Calculated properties

ωB97X-D3(BJ) gives gaseous AlH(NHMe) (name: hydrido(methylamido)aluminium) a central atom–ligand distance d(Al–H) of 1.602 Å, an Al–N distance of 1.775 Å and an angle H-Al-N of 115 degrees.

ωB97X-D3(BJ) predicts that gaseous AlH(OMe)2 (name: hydridodimethoxoaluminium) has a central atom–ligand distance d(Al–H) of 1.569 Å, a central atom–ligand distance d(Al–O) of 1.689 Å, a minimum bond angle θ(H–Al–O) of 120 degrees, a max. bond angle H-Al-O of 122 degrees and a θ(O–Al–O) of 118 degrees.

ωB97X-D3(BJ) predicts that the TS for the homogeneous vapor-phase exchange of ligands that converts SiH₂Cl₂ and Al(C₂H₅)₃ into SiHCl₂CH₂CH₃ and AlH(C₂H₅)₂ (reaction path with 2S+1 = 1) has an incipient Al–H bond distance of 1.70 Å and a BO_Mayer(Al–H) of the forming bond of 0.40.

ωB97X-D3(BJ) gives gaseous AlH3(PMe3) (name: trihydrido(trimethylphosphine)aluminium) a central atom–ligand distance d(Al–H) of 1.606 Å, an Al–P distance of 2.430 Å, a θ(H–Al–H) of 117 degrees and an angle H-Al-P of 100 degrees.

ωB97X-D3(BJ) predicts that gaseous AlH2Me (name: dihydrido(methyl)aluminium) has a central atom–ligand distance d(Al–H) of 1.587 Å, an Al–C distance of 1.951 Å, a minimum bond angle θ(C–Al–H) of 120 degrees, a max. bond angle C-Al-H of 121 degrees and a θ(H–Al–H) of 119 degrees.

ωB97X-D3(BJ) predicts that the exchange reaction RhCl₃(g) + AlH₃(g) → RhHCl₂(g) + AlH₂Cl(g) has an Al–H interatomic distance for the bond undergoing reaction in the second reactant of 1.59 Å, a Mayer bond index for the Al-H bond that reacts in the second reactant of 0.95 and a net atomic charge of Al in the second reactant from Hirshfeld analysis of 0.49 e.

ωB97X-D3(BJ) gives the transition state of the gas-phase ligand exchange SiH2Cl2 + Al(N(CH3)2)3 → SiHCl2N(CH3)2 + AlH(N(CH3)2)2 (S = 0 pathway, step 1 of 2) an Al-H internuclear distance for the bond formed in going from reactants to products of 1.85 Å and a Mayer bond order of the new Al–H bond made by the reaction of 0.31.

PBE0-D3(BJ) predicts that gaseous AlHBr2 has an Al-H bond length (central atom to ligand) of 1.564 Å, an Al-Br bond length (central atom to ligand) of 2.237 Å, an IAO net atomic charge on the central aluminum atom of 0.81 e and a q_Bader(Al), central atom of 2.27 e.